{"compound": "the gas-phase dissociative electron attachment e⁻ + WI2 → WI + I⁻", "method": "ωB97M-V//ωB97X-D3(BJ)", "remark": "not checked against measurements", "minimum energy thermochemically required for the reaction at 0 K [eV]": 0.19}
{"compound": "dipolar dissociation (DD) channel e⁻ + CuCl(OH) → Cl⁻ + [Cu(OH)]⁺ + e⁻ (gas phase)", "method": "r2SCAN-D4//ωB97X-D3(BJ)", "remark": "not checked against measurements", "minimum energy thermochemically required for the reaction at 0 K [eV]": 9.21}
{"compound": "gas-phase dissociative electron attachment e⁻ + MoMeCl5 → MoMeCl4 + Cl⁻", "method": "r2SCAN-D4//ωB97X-D3(BJ)", "remark": "not checked against measurements", "minimum energy thermochemically required for the reaction at 0 K [eV]": -2.01}
{"compound": "the gas-phase dissociative ionization e⁻ + CoOF2 → CoOF⁺ + F + 2 e⁻", "method": "ωB97M-V//ωB97X-D3(BJ)", "remark": "not checked against measurements; unsure, as CCSD(T) disagrees; a ground state's spin is unsure; spin-contaminated", "minimum energy thermochemically required for the reaction at 0 K [eV]": 13.96}